First-principles data

With scalar-relativistic MP2, we obtain for an isolated system of two neutral rhodium atoms (unrestricted formalism, lowest electronic state obtained) (remark: unlike r2SCAN's) a N↑ − N↓ at 1.3 Å separation of 0.00 and a N↑ − N↓ at 2 Å separation of 2.

Calculations on a free-standing (101) slab of tetragonal (P42/nmc) Hf0.5Zr0.5O2 with 4 cation layers (pristine surface, alternating planes of hafnium and zirconium, indexed using lattice parameters 3.6, 3.6 and 5.2 Å) with r²SCAN+rVV10 (remark: not checked against measurements; the k-mesh can miss a band edge) yield an ionisation potential referenced to the higher of the two faces' vacuum levels of 7.15 eV, an ionization energy of the surface with the lower vacuum level of 7.13 eV, an electron affinity referenced to the higher of the slab's two vacuum levels of 2.76 eV, an E_vac − E_CBM on the side where the vacuum level is lower of 2.74 eV and a calculated energy band gap (counting any surface states) of 4.39 eV.

Calculations on an orthorhombic (Pca2_1) ZrO2(001) ferroelectric capacitor with N-terminated MoN(0001) electrodes at zero bias (8 cation monolayers, single-domain state, abrupt contacts to NiAs-type MoN strained onto the film, P defined relative to centrosymmetric cubic fluorite) with LDA on r²SCAN+rVV10 geometries (remark: the same calculation in r2SCAN+rVV10 missed its lab check; the electrode is strained by up to 7.6%; an electrode reconstructed; includes any change in the interface's bonding) yield a change in the interfacial barrier E_C − E_F on ferroelectric switching (P away from minus toward the electrode) of -1.35 eV.

Calculations on Al(CH3CH(CH2)CH3)(acac) adsorbed on Al/Rh-terminated RhAl(110) (acac: acetylacetonate) with r²SCAN+rVV10//rev-vdW-DF2 (remark: the same calculation in rev-vdW-DF2 missed its lab check) yield a formation energy ΔE_f with respect to solid aluminum and gaseous CH4, H2O and H2 of 4.60 eV.

With transition-state theory on ωB97M-V//r²SCAN+rVV10, we obtain for the reaction phenol → OPh* + H* (by O-H scission, opening one of the surface's Si-O bonds) on a-SiO2 slab with 4.1 surface OH per nm² (1.45 nm² slab cell, gas phase at 10 Pa) (remark: r2SCAN+rVV10 missed its lab check on sticking probabilities; a lower path may exist; one patch of a glass that a learned potential made; the adsorbed and transition states count from slightly different forms of the surface; the product can fall back, so it assumes a further step that takes 1 s; the slab has a lower form; with estimated vibrations) a log10 of the site-normalised net rate (s⁻¹) at 150 °C, parallel reactions not considered of -6.8, a log10 of the site-normalised net rate (s⁻¹) at 250 °C, parallel reactions not considered of -5.7, a log10 of the site-normalised net rate (s⁻¹) at 350 °C, parallel reactions not considered of -6.3 and a log10 of the site-normalised net rate (s⁻¹) at 450 °C, parallel reactions not considered of -7.3.

Calculations on the reaction of H3PO4 with the Si(OH)2O(SiH2O) ring (a cluster representing strained SiO2) in water that breaks the Si–O bond of Si(OH)2-O (3 added explicit waters, c(etchant) = 1 mol/L, along the associative path) with r²SCAN-D4/SMD//B3LYP-D4 (remark: this method missed its lab check; in ωB97M-V/SMD it lies below a neighboring minimum, so is no barrier from that side; a structure keeps a stray imaginary mode) yield a Gibbs free energy of the second transition state (H transfer) relative to the separated reactants at 25 °C of -2.8 kJ mol⁻¹.

With HISS, we obtain for the nitrogen-decorated oxygen vacancy close to the a-Al2O3/bixbyite-In2O3(001) interface (depth into In2O3 (bixbyite) from interface 1: 0.0 Å) (remark: one site in one model; includes a wider rearrangement of the stack; not checked against measurements) an energy change on passivation, with atoms drawn from or returned to molecular N2 and the Fermi energy at the bandgap center of bixbyite-phase In2O3 (negative if energy is released) of 2.00 eV and a passivation reaction energy (negative if exothermic) from NH3, releasing 3/2 H2 (Fermi level at mid-gap of bixbyite In2O3) of 3.23 eV.

Calculations on Al on the Hf site in ferroelectric orthorhombic hafnia with r²SCAN with HSE06 band edges (remark: this method missed its lab check on levels) yield a ZPL of the conduction-band-to-defect transition (initial charge state 0) of 5.03 eV, a structural relaxation energy after a defect of charge 0 captures an electron of 1.24 eV, a mean energy of the phonons coupled to electron capture by a center of charge 0 of 54 meV, a lower limit on the Huang–Rhys factor for electron capture by a center of charge 0 of 23.0, a classical barrier for nonradiative electron capture in the 0 charge state of 2.88 eV and an emission bandwidth at 300 K for electron capture by a center of charge 0 of 0.69 eV.

Calculations on the gas-phase dissociative ionization e⁻ + Hf(tBu)Cl3 → HfCl3⁺ + tBu + 2 e⁻ with r²SCAN-D4//ωB97X-D3(BJ) (remark: not checked against measurements) yield a thermochemical threshold at 0 K of 10.51 eV.

Calculations on the reaction La(CO)* + CO(g) → La(CO)2* at a top La atom (originally bonded to 9 F) on LaF3 (0001) surface (periodic surface cell, 1.33 nm² in area) with ωB97M-V//r²SCAN+rVV10 (remark: not checked against measurements; a state may be metastable) yield a ΔE of ligand uptake of 2.58 eV.

Calculations on N on the O site in anatase titanium dioxide (charge state -1, C_2v symmetry) with HSE06 at r²SCAN's lattice yield an average distance between the defect N atom and 3 neighboring Ti atoms of 1.883 Å.

Calculations on the reaction SiH3CH3(g) + H* → SiH2CH3* + H2(g) (exchange with a surface group; the two bonds swap partners) at a surface Si atom on Si(001)-2×1 with H termination (simulation box cross-sectional area: 2.36 nm2) with transition-state theory on HSE06-D3(BJ)//r²SCAN+rVV10 with a CCSD(T) cluster correction (remark: not checked against measurements) yield a base-10 log of the elementary-step rate constant, in s⁻¹, from the adsorbed initial state at 800 °C of -0.2.

Calculations on an In atom (bonded to 5 O; 2.53 Å from the defect) at an O vacancy holding one H (charge +1; as H on metal; the missing O was bonded to 3 In and 1 Zn; nearest metals In at 2.1 Å, In at 2.1 Å, In at 2.5 Å, Zn at 2.7 Å and Ga at 3.1 Å) in amorphous InGaZnO4 quenched at 3 K/ps with r²SCAN (remark: such values missed their lab check, which had only other elements; a learned potential made the glass) yield a ¹¹⁵In NMR quadrupolar coupling parameter C_Q of 215 MHz and an EFG asymmetry parameter η of 0.12.

With r²SCAN-D4/SMD//B3LYP-D4 with 12 explicit outer waters, we obtain for the aqueous half-reaction [FeF(H2O)5]²⁺ + e⁻ ⇌ [FeF(H2O)5]⁺ (remark: the method's mean absolute error on like measurements is 0.30 V) a standard reduction potential E° versus the standard hydrogen electrode of 0.43 V.

Calculations on Co_Si–V_Si defect complex in cobalt disilicide in Fm-3m, #225 with r²SCAN (remark: this method missed its lab check on diffusion in compounds; its lowest form is 2 × Si vacancy plus Co interstitial; a lower path may exist) yield an activation energy for migration of 1.59 eV, a sum of defect formation energy and migration barrier, stoichiometric crystal at 300 °C of 6.16 eV and a saddle-point energy relative to the unreconstructed defect of 1.55 eV.

With r²SCAN+rVV10//rev-vdW-DF2, we obtain for the reaction NO* → N* + O* on Ni(111) (remark: the same calculation in rev-vdW-DF2 missed its lab check) an activation energy (E_a) relative to the adsorbed reactant state of 1.22 eV.

With optB88-vdW//r²SCAN+rVV10, we obtain for the reaction Mo(NtBu)2(NMe2)2 → Mo(NtBu)2(NMe2)* + NMe2* (Mo(NtBu)2(NMe2)2 = bis(tert-butylimido)bis(dimethylamido)molybdenum) on bare Pt(111) (1.07 nm² cell) (remark: not checked against measurements; its electronic state is in doubt) a reaction energy to the adsorbed products relative to the separated reactants (annealed surface) of -3.28 eV.

Calculations on the gas-phase abstraction Ni(acac)2 + Cl → Ni(CH3C(O)CHC(CH2)O)(acac) + HCl (acac: acetylacetonate) with ωB97X-D3(BJ) yield a Cl-H bond length in the second product (bond formed by the reaction) of 1.28 Å, a Mayer bond order of the new Cl-H bond in the second product of 0.99 and a charge on the chlorine centre in the second product by Hirshfeld partitioning of -0.13 e.

With ωB97M-V//ωB97X-D3(BJ), we obtain for gas-phase dissociative attachment (e + GeF3(NH2) → NH2 + GeF3⁻) (remark: not checked against measurements) a thermochemical threshold at 0 K of 0.01 eV.

Calculations on a freestanding 1.31-nm-thick (100)-oriented thin film of cobalt monosilicide in P213, #198 (24 atomic layers, both surfaces Co/Si-terminated and cleaved 0.87 Å above the next Co/Si layer) with RPBE on rescaled r²SCAN geometries (remark: functionals differ widely on its moments) yield a Fermi-level DOS per atom of 0.527 states/(eV atom).

With r²SCAN, we obtain for interstitial O in a stack of amorphous ZrO2 between TiN(001) electrodes (2.0 Å from the electrode's outer plane at interface 2, 8.6×10¹³ per cm²) (remark: one site in one model; the defect moves or rebonds away from this site; includes a wider rearrangement of the stack; the oxide holds a little charge at the Fermi level; only its sign was checked against measurements) a ΔSBH for electrons (positive = increase in effective work function) of 0.01 eV.

Calculations on the dissociation of gas-phase InH2Br⁺ into InHBr⁺ and H with ωB97M-V//ωB97X-D3(BJ) (remark: not checked against measurements) yield a fragmentation energy at 0 K of 0.48 eV.

With TASK on r²SCAN+rVV10 geometries, we obtain for As-doped 2H-MoTe2 (P63/mmc) with 2.08% of Te sites substituted (5.4×10²⁰ cm⁻³) (layered bulk, periodic dopants (q = 0), undoped r2SCAN+rVV10 cell, w/o SOC) (remark: not checked against measurements) a host-core-aligned shift of the valence band maximum (VBM) with doping of 0.136 eV, a retained spectral weight at the valence band maximum (VBM) of 80 %, an As character of the VBM of 5.7 %, a host-core-aligned shift of the conduction band minimum (CBM) with doping of 0.029 eV, a fraction of spectral weight preserved at the conduction band edge of 97 % and a projection of the CBM state onto As of 0.2 %.

With optB88-vdW//r²SCAN+rVV10, we obtain for tricarbonyl(trimethylenemethane)ruthenium adsorbed on a full inhibitor layer of butanal (bound by butanal → C4H7O* + ½ H2; 5.6 per nm²) on pristine (100) surface of TiN (1.78 nm² of surface per supercell) (remark: not checked against measurements; its electronic state is in doubt) an energy change on adsorption of the intact molecule (negative if bound) of -0.65 eV.

With r²SCAN, we obtain for V_Al on the Al-terminated D0_22 Al3Ta(101) surface (unreconstructed, termination with the lowest surface energy) (remark: not checked against measurements; this ideal face wouldn't be stable in equilibrium) a Vineyard attempt frequency along [010] of 3.2 THz and an imaginary frequency of the transition state for diffusion along [010] (absolute value) of 2.0 THz.

With LC-ωPBE-D3(BJ)/SMD//B3LYP-D4, we obtain for the aqueous cleavage of the Si-O bond of SiF3-OSiH3 (a cluster model of SiO2) by two HF (3 further explicit waters, etchant at 1 mol/L, its parts already together, an alternative to the lowest path found, associative path) (remark: this method missed its lab check) a Δ‡G at 25 °C (greatest increase from the reactants or any preceding local minimum) of 39.8 kJ mol⁻¹.

With rev-vdW-DF2, we obtain for the β-Mo2N(001) surface reaction MoO(NH)Cl2(ad) + H(ad) → MoO(NH)Cl(ad) + HCl(ad) (Mo/N termination) (remark: this method missed its lab check; the program warned about an electronic state; only an estimate, as no saddle converged) an activation energy E_a (reference: reactants adsorbed separately) of 2.41 eV.

Calculations on the aqueous cleavage of the Si-O bond of Si(CH2Cl)(OH)2-OSiH3 (a cluster model of a low-k film or a silane's monolayer) by H3PO4 (3 added explicit waters, c(etchant) = 1 mol/L, along the associative path) with r²SCAN-D4/SMD//B3LYP-D4 (remark: this method missed its lab check) yield a Gibbs energy change ΔG for forming the prereaction complex from the separated reactants at 25 °C of 11.1 kJ mol⁻¹, a free energy of the Si–O bond-forming transition state TS1 relative to the isolated reactants at 25 °C of 51.1 kJ mol⁻¹, a ΔG of the adduct intermediate with respect to the separate reactants at 25 °C of 43.6 kJ mol⁻¹, a Gibbs free energy of TS2 (Si–O bond cleavage with H transfer) relative to the separated reactants at 25 °C of 66.9 kJ mol⁻¹ and a free energy of the product complex with respect to the isolated reactants at 25 °C of 20.1 kJ mol⁻¹.

With r²SCAN+rVV10, we obtain for the etch step *Ga + *AsH2 + HCl(g) → *Ga-Cl + AsH3(g) (HCl turning AsH2 into AsH3; once the site has reacted with 1 HCl) on GaAs(110), with one OH on each top Ga and one H on each top As (periodic surface cell, 1.35 nm² in area) (remark: not checked against measurements; a barrierless path may exist; a better way to the gas may need less; a higher saddle may lie on the way; a lower path may exist; a surface atom is also pulled from its site; other bonds change too; the saddle covers only a later part of the step; the surface is metastable, as it has a lower form) a maximum energy climb along the path through desorption, from any state to a later one of 0.73 eV.

Calculations on C solute at the (10-13)[1-210] STGB in hcp Ru (interstitial dopant, areal concentration 2.25×10¹⁸ m⁻²) with PBEsol + Landauer transport (remark: the same calculation in r2SCAN missed its lab check on pure metals' clean boundaries; may not be converged) yield a solute-induced increase in specific grain boundary resistance of 0.024 fΩ m², a Sharvin-corrected specific resistance of 0.344 fΩ m², a ⟨R⟩, average electron reflection probability of 37.6 % and an areal Landauer conductance of 1.091 ×10¹⁵ S/m².

Calculations on adsorbed PF5 on hydroxylated alpha-Al2O3(0001), 15.3 bridging OH/nm² (undissociated, 0.73 molecules/nm²) with r²SCAN+rVV10 (remark: at best metastable, as a reacted form is lower in r2SCAN+rVV10; a bond of the surface opens) yield a sum of the net atomic Bader charges over the adsorbate of -0.14 e and an adsorption-induced vacuum level shift of 1.24 eV.

Calculations on an H atom (neighbours In at 1.80 Å (which has 4 O), In at 2.35 Å (4 O); nearest O at 2.66 and 2.70 Å) at an O vacancy holding one H (charge 0; as H on metal; the missing O was bonded to 3 In and 1 Ga; nearest metals In at 2.1 Å, In at 2.4 Å, Ga at 2.6 Å, In at 3.0 Å and In at 3.0 Å) in amorphous 4:1:1 indium-gallium-zinc oxide with r²SCAN (remark: not checked against measurements; a learned potential made the glass; this form is never the stable one in HSE06) yield a ¹H Fermi contact hyperfine coupling of 52.3 MHz, a smallest-magnitude eigenvalue of the ¹H hyperfine matrix of 49.5 MHz, a principal ¹H hyperfine coupling constant of intermediate magnitude of 50.4 MHz and a ¹H hyperfine coupling tensor principal component (largest in magnitude) of 57.0 MHz.